crystal  symmetry  system  theory  remark  result
C$_{18}$H$_{8}$N$_{4}$O$_{2}$  No. 12  -2% [100] uniaxial strain  r2SCAN+D3(BJ)  -  strain energy 0.142 meV atom⁻¹; applied uniaxial stress (σ > 0 for tension) -0.220 GPa
C10H4Cl5NO2S  P-1  -  PBEsol+D3(BJ)  doubtful  electron effective mass m* 5.60 m₀
BaTeSe$_{2}$  No. 99  -  DFT (PBEsol)  -  bulk modulus B$_{0}$ 43 GPa
Ti5WRu4  P4/mmm  at 2 GPa  DFT (r2SCAN)  -  average volume per atom 14.6 Å³ per atom
La2LuNiAl3Ge2  Amm2  +1% uniaxial strain along [010]  DFT (r2SCAN)  -  calculated E$_{gap}$ 0.00 eV
Ru2PtPdNi4  Pmm2  +1% biaxial strain in the (010) plane  DFT (PBEsol)  -  mean density of states in a window of roughly ±0.2 eV centred on E$_{F}$ 1.742 states/eV per atom; strain energy 2.220 meV atom⁻¹; average in-plane normal stress (+ tensile, − compressive) 2.909 GPa
Ba$_{2}$CdO$_{3}$  No. 139  -  DFT (PBEsol)  -  average volume per atom 18.5 Å³ per atom
Ni12In2AlGa  I4/mmm  -  DFT (PBEsol)  -  average volume per atom 11.7 Å³ per atom